Simulation summary

Compound; Symmetry; System; Functional; Remark; Result
one added water molecule (whole or as two hydroxyls) in amorphous InGaZnO4 of low density (4.75 g/cm³); -; at a site beside a void where it rests at charge 0 as two hydroxyls, with O bonded to Zn at 2.00 Å, In at 2.30 Å, In at 2.51 Å, and O bonded to Zn at 2.01 Å, In at 2.19 Å, Fermi level at the conduction band minimum, against water vapour; r2SCAN; "a learned potential made the glass; not checked against measurements, and a related check on crystals missed; without dispersion; one site in one model"; defect formation energy, q = 0 -1.13 eV
F_O at the 180° domain wall parallel to (100) in the tetragonal phase of PbTiO3; -; with a and b clamped to SrTiO3, charge +1, defect at (0.5, 0, 0.5) of the non-polar parent's cell, one defect per 65 Å² of wall; r2SCAN on r2SCAN+rVV10 geometries; "not checked against measurements; uncorrected for its images' field, which can attract the wall"; "binding energy between defect and domain wall, E_b > 0 for attraction 0.092 eV; abs(ΔE) between the two domains 0.000 eV"
isolated Zr⁰–Sn⁰ atom pair; -; lowest electronic state found, relative to the separate atoms; scalar-relativistic r2SCAN; "not checked against measurements; r2SCAN's free Zr atom has a configuration that isn't the lowest in CCSD(T)"; "pair interaction energy at an interatomic distance of 1.1 Å 155.5 eV; pair interaction energy at an interatomic distance of 1.2 Å 104.8 eV; pair interaction energy at an interatomic distance of 1.3 Å 70.91 eV; pair interaction energy at an interatomic distance of 1.4 Å 48.00 eV; pair interaction energy at an interatomic distance of 1.5 Å 32.04 eV; pair interaction energy at an interatomic distance of 1.6 Å 21.10 eV"
clean Mo(110) compared with amorphous SiO2 with an OH density of 4.1 nm⁻²; -; initial uptake of Si(NCO)4 with no inhibitor, precursor at 10 Pa; transition-state theory on optB88-vdW//r2SCAN+rVV10 (no better than guessing on published processes); "r2SCAN+rVV10 missed its lab check on sticking probabilities; first steps on ideal surfaces, not a film's selectivity; one patch of a glass that a learned potential made; the reference surface relaxed to a lower form; the slab has a lower form; this approach missed its lab check on selectivity; uptake on Mo(110) may be too high"; "orders of magnitude by which uptake on Mo(110) is faster than on SiO2 at 150 °C 9.3; orders of magnitude by which uptake on Mo(110) is faster than on SiO2 at 250 °C 9.1; orders of magnitude by which uptake on Mo(110) is faster than on SiO2 at 350 °C 8.8"
S at the coincidence interface of Mo(110) with β-Si3N4(0001); -; substituting on the most open Mo site, one solute atom per 1.05 nm², matched at 15:2 surface cells, rotated by 19.5°, Si3N4 strained by 3.6% and 1.5%; r2SCAN; "not checked against measurements; an idealized interface, with no sites tried inside the Si3N4"; energy of the segregated solute minus that of the solute on a substitutional site in bulk Mo -2.59 eV
perovskite BaTiO3 with 4 Ti replaced by Sn in a supercell of 8 formula units; -; one quasi-random cell, stress-free, space group Cc, pseudocubic axes a ≤ b ≤ c, single domain at 0 K and fixed strain; PBEsol; "the same calculation in r2SCAN+rVV10 missed its lab check; the cell is polar, so this may be a frozen ferroelectric's response"; "mean zero-frequency dielectric permittivity ε(0) 31.2; static relative permittivity along the a axis 32.6; static dielectric constant along b 30.5; c-axis static κ 30.5"
Si in place of one Al atom 4.3 Å below the Al/Rh-terminated RhAl(110) surface; -; -; BEEF-vdW on rescaled rev-vdW-DF2 geometries; the same calculation in rev-vdW-DF2 missed its lab check on pure metals; ΔE_sub (Si from Si(s), Al to Al(s)) 0.80 eV
LaCoAl4; Pmma; r2SCAN structure, axes b < c < a; r2SCAN + Boltzmann transport with a constant mean free path; "this method missed its lab check; the bands' parts of the mean Hall coefficient nearly cancel, so unequal scattering could change even its sign"; "apparent carrier concentration from the magnitude of the mean Hall coefficient at 295 K 3.25 ×10²² cm⁻³; μ_H(295 K) per nm of mean free path 0.307 cm²/(V s)"
gas-phase reaction S(NEt2)2 → S(NEt2) + NEt2; -; -; PBE0-D3(BJ); -; "S-N internuclear distance to the outgoing ligand in the undissociated reactant 1.683 Å; total Wiberg-Mayer bond order to the dissociating ligand 0.96; inverse compliance constant of the breaking bond 310 N/m; QTAIM charge of the leaving ligand in the reactant -0.43 e; D_e (frozen fragment geometries) 210 kJ mol⁻¹"
hydroxylated monoclinic ZrO2(-111) facet bearing 4.5 bridging OH groups per square nanometer; -; "HfCl4 adsorbed on a full inhibitor layer of ethanol (bound by EtOH + OH* → C2H5O* + H2O; 4.5 per nm²), less one molecule per cell,, 1.33 nm² cell"; transition-state theory on r2SCAN+rVV10; "not checked against measurements; with estimated vibrations"; "Arrhenius E_a for molecular desorption at 250 °C 2.84 eV; log10 of the attempt frequency for molecular desorption in s⁻¹ at 250 °C 17.3; log10 of the rate constant for non-dissociative desorption in s⁻¹ at 150 °C -16.6; log10 of the rate constant for non-dissociative desorption in s⁻¹ at 250 °C -10.1; log10 of the rate constant for non-dissociative desorption in s⁻¹ at 350 °C -5.7"
gas-phase dissociative electron attachment e⁻ + SiH2(NCMe) → SiH(NCMe)⁻ + H; -; NCMe: acetonitrile; r2SCAN-D4//ωB97X-D3(BJ); not checked against measurements; E_th (thermochemical, 0 K) 1.76 eV
gaseous 1-ethylcyclopentadiene (EtCpH); -; "C atom (bonded to 2 H and 2 C; C-C 1.50 Å), isolated molecule"; HSE06 ΔSCF on r2SCAN+rVV10 geometries; -; "carbon 1s ionisation energy referred to the vacuum level and calibrated against one measured line 290.69 eV; shift in C 1s core ionisation energy relative to carbon attached to 4 H in CH4 gas -0.15 eV"
SiCl2N(CH3)2* → N(CH3)2* + SiCl2* on Si-terminated Mo3Si(110); -; -; optB88-vdW//rev-vdW-DF2; the same calculation in rev-vdW-DF2 missed its lab check; reaction barrier measured from the adsorbed reactant 0.62 eV
amorphous In-Ga-Zn oxide (In:Ga:Zn = 4:1:1); -; "O atom (bonded to 2 In and 1 Ga; 2.44 Å from the defect) at an O vacancy (charge 0; the missing O was bonded to 3 In and 1 Ga; nearest metals Ga at 1.5 Å, In at 1.8 Å, In at 2.3 Å, In at 2.8 Å and In at 3.8 Å)"; r2SCAN; "such values missed their lab check; a learned potential made the glass"; "C_Q(¹⁷O) 5.19 MHz; quadrupolar asymmetry parameter η_Q 0.47"
methyl-terminated OSG (SiCOH) with Me/Si ≈ 0.33 (Si30C10O55H30 cell); -; reaction Si-O + HF → Si-F + H-O of one molecule with one Si-O bond, at one 1.64 Å bond picked for a low transition state, with the attacked Si bonded to 3 O and 1 C, and the leaving O to 2 Si at an angle of 124° to the bond, with the molecule beside it, before it reacts; r2SCAN+rVV10; the glass is a bond-switching model; "distance between the attacked Si and the leaving O 1.67 Å; distance between the attacked Si and the F of the molecule 3.32 Å; distance d(F–H) between the molecule's F and the H being transferred 0.96 Å; distance between the leaving-group oxygen and the transferring hydrogen 1.66 Å"
bare β-Si3N4(0001); -; In atom (bonded to 2 C, and to N of the surface) of intact adsorbed InMe3, coverage 0.67 per nm²; r2SCAN ΔSCF on r2SCAN+rVV10 geometries; "not checked against measurements; the surface is metastable, as it has a lower form; partly dissociated, with a bond stretched by over 18%; at best metastable, as a reacted form is lower"; "XPS chemical shift of In 3d5/2 referenced to In bound to 3 C in gaseous In(CH3)3 0.41 eV; initial-state part of the In 3d5/2 shift (relative to In bonded to 3 C in gaseous InMe3) 1.67 eV; final-state (screening) part of the In 3d5/2 shift (relative to In bonded to 3 C in gaseous InMe3) -1.26 eV"
hydrogenated amorphous silicon carbide (SiC:H) with 42% H (modelled as Si40C44H60); -; reaction Si-Si + H2 → Si-H + H-Si of one molecule with one Si-Si bond, at one 2.29 Å bond picked for a low transition state, with the attacked Si bonded to 2 C and 2 Si, and the leaving Si to 1 H, 2 C and 1 Si at angles of 94°, 107° and 116° to the bond; r2SCAN+rVV10; the glass is a bond-switching model; zero-point shift in the energy of the molecular precursor state at the bond (free gas and empty glass as reference) 0.10 eV
gaseous FeI3; -; name: iron triiodide; ωB97X-D3(BJ); -; "harmonic wavenumber of normal mode 1 of 6 in order of increasing frequency 50 1/cm; harmonic wavenumber of normal mode 2 of 6 in order of increasing frequency 51 1/cm; harmonic wavenumber of normal mode 3 of 6 in order of increasing frequency 56 1/cm; harmonic wavenumber of normal mode 4 of 6 in order of increasing frequency 168 1/cm; harmonic wavenumber of normal mode 5 of 6 in order of increasing frequency 330 1/cm; harmonic wavenumber of normal mode 6 of 6 in order of increasing frequency 330 1/cm"
a regular In-O bond near the interface of amorphous Al2O3 on amorphous In3GaZn2O8; -; 3.3 Å into the amorphous In3GaZn2O8 from interface 2, total charge 0, reaction: In-O + H2O → In-OH + H-O; RPBE + transition-state theory with a kT/h prefactor; "one path at one site in one model; an end point may not be fully relaxed; not checked against measurements"; "log10(k_f/s⁻¹) with zero-point energy correction at 125 °C 10.2; log10(k_f/s⁻¹) with zero-point energy correction at 400 °C 11.5; log10 of the backward rate constant in s⁻¹, including ZPE correction, at 125 °C 8.3; log10 of the backward rate constant in s⁻¹, including ZPE correction, at 400 °C 10.4"
isolated Cl⁰–Re⁰ atom pair; -; lowest electronic state found, relative to the separate atoms; scalar-relativistic r2SCAN; not checked against measurements; "pair interaction energy at an interatomic distance of 0.3 Å 7429.0 eV; pair interaction energy at an interatomic distance of 0.35 Å 4969.6 eV; pair interaction energy at an interatomic distance of 0.4 Å 3436.7 eV; pair interaction energy at an interatomic distance of 0.45 Å 2420.2 eV; pair interaction energy at an interatomic distance of 0.5 Å 1737.3 eV; pair interaction energy at an interatomic distance of 0.6 Å 957.2 eV"
electron-impact fragmentation of GeH2FCl gas into the cation GeH2Cl⁺ and the atomic anion F⁻; -; -; B2GP-PLYP-D3(BJ)//ωB97X-D3(BJ); not checked against measurements; E_th (thermochemical, 0 K) 9.96 eV
pristine Ru(0001); -; "reaction Ru(tmm)(CO)3 → Ru(tmm)(CO)2* + CO* (Ru(tmm)(CO)3 = tricarbonyl(trimethylenemethane)ruthenium) at a full inhibitor layer of N,N-dimethylaniline (bound by PhNMe2 → C8H10N* + ½ H2; 1.9 per nm²), less one molecule per cell,, 1.57 nm² cell"; rev-vdW-DF2//r2SCAN+rVV10; not checked against measurements; "E_TS relative to the separated reactants -3.62 eV; change in transition-state energy on inhibition, inhibited minus uninhibited, most favourable site on each surface -0.28 eV; reaction energy from the separated reactants to the adsorbed products -3.82 eV"
adsorbate-free Ge-terminated Si(001) surface with 2×1 periodicity; -; reaction In (adatom) + Ge (top layer) → In (top layer) + Ge (adatom) (incorporation of an adatom), 2.36 nm² cell; HSE06-D3(BJ)//r2SCAN+rVV10; "not checked against measurements; its electronic state is in doubt"; incorporation energy E_inc, negative for favourable incorporation 0.80 eV
the aqueous cleavage of the Si-O bond of Si(OH)2F-OSiH3 (a cluster model of SiO2) by NH3; -; 3 further explicit waters, etchant at 1 mol/L, an alternative to the lowest path found, associative path; DLPNO-CCSD(T)/CBS//B3LYP-D4 plus ωB97M-V/SMD solvation; this method missed its lab check; ΔG‡(25 °C, largest rise from reactants or any earlier minimum) 117.0 kJ mol⁻¹